DFT results

formula, symmetry, case, method, remark, result, measured
orthorhombic NbFeGe, "Pnma, No. 62", -, HSE06 hybrid DFT, -, calculated electronic band gap 0.00 eV, -
CaMgP₂Se₆, -, isolated sheet, DFT (PBEsol), -, a 6.533 Å; geometric thickness (center to center of the outermost atoms) 3.529 Å, -
Pt2NiCuAl6, Cm, -, HSE06 hybrid DFT, doubtful: it includes the strain energy of another functional's geometry, heat of formation -0.81 eV per atom, -
tetragonal NaMg₂AlSe₄, "I-42m, No. 121", -, r2SCAN meta-GGA, doubtful, direction-averaged hole mass mh (harmonic mean) 1.646 m_e, -
rhombohedral LiIrPb₂O₆, "R3, No. 146", "indium atom occupying a lead lattice site (site 2 of 2), 1 of 8 replaced", AM05, -, DOS within ~0.4 eV of EF 0.386 states/eV per atom, -
tetragonal Ca₃PdAg₂, "P4/mmm, No. 123", "platinum atom occupying a palladium lattice site, 1 of 4 replaced", r2SCAN meta-GGA, -, DOS within ~0.4 eV of EF 0.538 states/eV per atom, -
Pt, Fm-3m, "Bi substituting for Pt, 1 in 27", rev-vdW-DF2, doubtful: it includes the strain energy of another functional's geometry, ΔE_sub 0.37 eV, -
triclinic Sb₆S₂Se₃Te₄, "P1, No. 1", "neutral antimony on the sulfur site (site 1 of 2), 30-site supercell, all Δμ = 0 relative to the elemental phases", PET-OMat-S+D3(BJ) (machine-learned potential), -, defect formation energy 1.18 eV, -
trigonal TiSi₂C₃, "P3m1, No. 156", -, mBJ, -, calculated largest energy gap near the Fermi level 1.593 eV; calculated energy gap between occupied and unoccupied states 1.593 eV, -
V2CuGa, P21/m, "(010) surface, 9.4 Å film", DFT-LDA, -, work function φ 4.24 eV, -
orthorhombic B₄N₃P, "Amm2, No. 38", "carbon atom occupying a phosphorus lattice site, 1 of 8 replaced", r2SCAN meta-GGA, -, ΔE_sub -3.03 eV, -
monoclinic CoCu₂Al₈, "C2/m, No. 12", "(001) slab, 9.9 Å thin film", r2SCAN meta-GGA, -, DOS within ~0.2 eV of EF 0.254 states/eV per atom, -
hexagonal VMo₂CrN₄, "P-6m2, No. 187", "(11-20) slab, 5.5 Å thin film", DFT (PBEsol), -, work function φ 4.22 eV, -
tetragonal Mg₃La₄Ag, "P4/mmm, No. 123", -, r2SCAN meta-GGA, -, a 3.952 Å; lattice parameter c 15.59 Å, -
orthorhombic ScNiGe, "Pnma, No. 62", "(010) slab, 8.1 Å thin film", r2SCAN meta-GGA, -, work function φ 4.02 eV, -
hexagonal close-packed tin, -, "(0001) slab, 5.3 Å thin film", HSE12, doubtful, work function φ 4.24 eV, Sn (γ): work function 4.28 eV (photoelectric threshold)